| compound | space group | system | method | remark | surface energy per unit area [J m⁻²] | measured |
|---|---|---|---|---|---|---|
| tetragonal Zn4Se2TeS(100) slab | I-42m | film 14.2 angstroms in thickness | PET-OMAD-S (machine-learned potential) | - | 0.83 | - |
| TiCrP | P-62m | (10-10) surface, 5.5 Å film | PET-OMat-S (machine-learned potential) | - | 2.35 | - |
| hexagonal RhCo(11-20) slab | P-6m2 | film 8.0 angstroms in thickness | RPBE | doubtful: it includes the strain energy of another functional's geometry | 2.27 | - |
| tetragonal WAl4(110) slab | I4/m | film 4.6 angstroms in thickness | BLYP | doubtful: it includes the strain energy of another functional's geometry | 1.08 | - |
| cubic YP(001) slab | Fm-3m | film 22.4 angstroms in thickness | PBE | doubtful: it includes the strain energy of another functional's geometry | 0.73 | - |
| rhombohedral ordered AlP0.5As0.5(11-20) slab | R3m | film 3.9 angstroms in thickness | LDA | doubtful: it includes the strain energy of another functional's geometry | 0.80 | - |
| body-centered tetragonal In(001) slab | - | film 9.1 angstroms in thickness | r²SCAN | doubtful: the k-mesh, or the interpolation on it, may be too coarse | 0.43 | In (I4/mmm): mean surface energy = 0.63 J/m² (generally measured just below the melting point) |
| hexagonal TiRh(11-20) slab | P-6m2 | film 10.0 angstroms in thickness | revPBE | doubtful: it includes the strain energy of another functional's geometry | 1.48 | - |
| hexagonal TiSiC2(10-10) slab | P6_3mc | film 11.2 angstroms in thickness | PBE | - | 1.89 | - |
| corundum-type V2O3(0001) slab | R-3c | film 7.2 angstroms in thickness | PET-OMat-S (machine-learned potential) | - | 1.32 | - |
| CdHgTe2 | P3m1 | (11-20) surface, 4.6 Å film | r²SCAN | - | 0.16 | - |
| Cu4OS | P-43m | (110) surface, 9.6 Å film | MACE-MPA-0 (machine-learned potential) | - | 0.43 | - |
| face-centered cubic Pd(111) slab | - | film 17.9 angstroms in thickness | PBE | doubtful: it includes the strain energy of another functional's geometry | 1.46 | Pd (fcc, Fm-3m): mean surface energy = 2.1 J/m² |
| rhombohedral ordered AlP0.5Sb0.5(11-20) slab | R3m | film 8.3 angstroms in thickness | PBE | - | 0.53 | - |
| low-temperature Ni3Sn2(001) slab | - | film 8.2 angstroms in thickness | r²SCAN | - | 1.26 | - |
| tetragonal PtCdPb(100) slab | P4/nmm | film 7.1 angstroms in thickness | PBE | - | 0.53 | - |
| trigonal ordered HgS0.5Se0.5(11-20) slab | P3m1 | film 4.3 angstroms in thickness | PBE | doubtful: it includes the strain energy of another functional's geometry | 0.08 | - |
| trigonal Co2AlPb2(10-10) slab | P-3m1 | film 3.5 angstroms in thickness | SevenNet-l3i5 (machine-learned potential) | - | 1.06 | - |
| monoclinic IrRhPd2(010) slab | C2/m | film 6.8 angstroms in thickness | LDA | doubtful: it includes the strain energy of another functional's geometry | 2.90 | - |
| WAl2 | Cmmm | (100) surface, 7.3 Å film | PET-OMat-S (machine-learned potential) | - | 1.65 | - |
| tetragonal ZrTi2N3(110) slab | I4/mmm | film 6.5 angstroms in thickness | PBEsol | - | 1.41 | - |
| GeSiO4 | P21 | (001) surface, 14.1 Å film | PET-OMAD-S (machine-learned potential) | - | 1.55 | - |
| zinc-blende ZnS(110) slab | - | film 17.1 angstroms in thickness | Stillinger-Weber (force field) | - | 1.19 | - |
| rutile WO2(100) slab | P4_2/mnm | film 7.5 angstroms in thickness | PBEsol | doubtful: it includes the strain energy of another functional's geometry | 1.80 | - |